First-principles data

atomic C coadsorbed with 3.9 preadsorbed O atoms per nm² on Ir(111), slab cell with a surface area of 1.03 nm² by rev-vdW-DF2 -> smallest bond length between C of the adsorbate and Ir of the surface 1.92 Å